compound, space group, case, method, remark, result
"Be-substituted SiGe (F-43m, Si-site dopant fraction 6.25%, dopant concentration 1.5×10²¹ cm⁻³)", -, "ordered alloy supercell, periodic charge-neutral doping, pristine r2SCAN lattice constants, SOC not included", LAK on r2SCAN geometries, the same calculation in HSE06 missed its lab check, optical effective mass (undoped host with as many holes in rigid bands) 0.405 m_e; unscreened plasma energy (undoped host with as many holes in rigid bands) 3.16 eV
bare Al(111) surface, -, "surface Al atom (bonded to 3 Al, and to 3 F of the adsorbate; 1.2 Å above the adsorbate-free surface's top heavy atom) beside the adsorbed product of the step WF5* → WF4* + F* (earlier: WF6 dissociates at its bond to F), coverage 0.91 × 10¹⁴ cm⁻²", r2SCAN on r2SCAN+rVV10 geometries, not fully relaxed in its magnetic state; may be in another magnetic state; the product may have lower forms, "Bader charge of Al (ground state) 1.68 e; Bader charge of Al (with the core hole, counting its charge) 1.19 e"
the reaction Si3H8* → SiH3SiH2* + SiH3* on Si-terminated CoSi2(111) precovered with 9.0 Cl per nm², -, 1.12 nm² cell, r2SCAN+rVV10//rev-vdW-DF2, "the same calculation in rev-vdW-DF2 missed its lab check on clean surfaces' barriers; the surface itself rearranges; may include a further rebuilding of the surface; only an estimate, as no saddle converged", activation barrier from the adsorbed reactant 2.81 eV; energy of the transition state relative to the gas-phase reactant 2.45 eV
amorphous indium gallium oxide with an atomic In:Ga ratio of 1:2, -, "Ga atom (neighbours O at 1.80, 1.93 and 1.97 Å; nearest metal Ga at 2.90 Å; 1.71 Å from the defect) with the most spin in its sphere at an O vacancy with one H 2.4 Å away (charge 0; as H on metal; the missing O was bonded to 2 In and 1 Ga; the metals nearest to the vacant site are Ga at 1.7 Å, In at 2.0 Å, In at 2.6 Å, In at 3.1 Å and Ga at 3.5 Å)", LAK on r2SCAN geometries, a learned potential made the glass; this form is never the stable one in HSE06, net s spin on the atom (in its PAW sphere) 0.175 electrons; net p spin on the atom (in its PAW sphere) 0.126 electrons; net d spin on the atom (in its PAW sphere) -0.001 electrons
gas-phase protolysis MoHCp(CO)3 + N2H4 → Mo(NH2NH)Cp(CO)3 + H2, -, -, transition-state theory with Eckart tunneling on ωB97M-V//ωB97X-D3(BJ), "this method missed its lab check on rates; part of the path wasn't followed, so the barrier may be higher", "log10 of the reaction probability per collision (100 °C, high-pressure limit) -39.2; log10 of the reaction probability per collision (200 °C, high-pressure limit) -32.0; log10 of the reaction probability per collision (300 °C, high-pressure limit) -27.2; log10 of the reaction probability per collision (400 °C, high-pressure limit) -23.8"
α-Al2O3, -, "Ca_Al–Zr_Al center, charge 0, atom: Ca with 6 O at 2.06 to 2.36 Å, part of the defect", DFT (r2SCAN), -, Bader charge of Ca (ground state) 1.49 e
rhombohedral AlLaO3, "R-3c, rhombohedral", "V_La center, net spin moment: 5 μB for charge +2, 4 μB for charge +1", DD-r2SCAN, "a real capture probably passes through an excited state; the carrier changes its orbital on the way; from an extrapolated curve; such barriers missed their lab check, and real ones can be far lower", classical capture barrier from the configuration-coordinate curves (hole capture at charge +1) 0.04 eV; Marcus capture barrier (hole capture at charge +1) 0.04 eV
CO2 on bare beta-Si3N4(0001), -, molecularly adsorbed at 0.67 per nm², HSE06-D3//r2SCAN+rVV10, "not checked against measurements; the surface is metastable, as it has a lower form", adsorption energy (negative if bound) -3.74 eV
wurtzite AlN, "P63mc, hexagonal", "Be_Al–Zn_Al center, charge -1, spin 1/2, about Cs symmetry, nucleus: N with 1 Be at 1.84 Å and 3 Al at 1.87 Å, 2.78 Å from the atom with the most spin", hybrid DFT (HSE06), -, principal ¹⁴N hyperfine value (smallest in size) 5.65 MHz; principal ¹⁴N hyperfine value (middle in size) 5.72 MHz; principal ¹⁴N hyperfine value (largest in size) 19.7 MHz; core-polarization part of the isotropic ¹⁴N hyperfine coupling -4.49 MHz
surface reaction IrCl(CO)3(ads) → Ir(CO)3(ads) + Cl(ads) on Al/Ir-terminated IrAl(110) initially covered with 7.8 H adatoms per nm², -, lateral cell area: 1.02 nm², harmonic transition-state theory on RPBE//rev-vdW-DF2, "may be too fast, as any rise to the separated fragments isn't counted", "log10 of the reaction probability per collision from the gas (300 °C, if the layer doesn't block it) 0.0"
NH2NH adsorbed on Ru(0001) already carrying 2.9 CH2CHCH2 adsorbates per square nanometre, -, lateral cell area: 1.02 nm², r2SCAN+rVV10//rev-vdW-DF2, the same calculation in rev-vdW-DF2 missed its lab check on clean surfaces, formation energy (against NH3(g) and H2(g)) 0.51 eV; change in adsorption energy from the clean surface (positive if weaker) 0.46 eV
OH-terminated α-cristobalite SiO2(101) with 4.9 single Si-OH groups per nm², -, "band of the O-H stretch of hydrogen-bonded OH bonded to Si (one mode per cell) at the reacting site before the step O-MoCl4* + H2O → O-MoCl3(OH)* + HCl (earlier: MoCl5 binds at O-H and loses Cl as HCl), A_cell = 1.6 nm²", DFT (PBEsol), -, mean length of the stretching bonds 0.985 Å